First-principles data

Formula; System; Method; Remark; Log10 of the uptake rate on Ru(0001) over that on SiO2 (150 °C)
bare Ru(0001) vs. a-SiO2 (4.1 OH/nm²); "initial uptake of tricarbonyl(trimethylenemethane)ruthenium after the inhibitor 1,2,4-triazole (100 Pa; a full layer wherever it stays), precursor supplied at 10 Pa"; transition-state theory on optB88-vdW//r2SCAN+rVV10 (no better than guessing on published processes); "r2SCAN+rVV10 missed its lab check on sticking probabilities; first steps on ideal surfaces, not a film's selectivity; one patch of a glass that a learned potential made; the reference surface relaxed to a lower form; the slab has a lower form; this approach missed its lab check on selectivity; uptake on Ru(0001) may be too high"; -3.5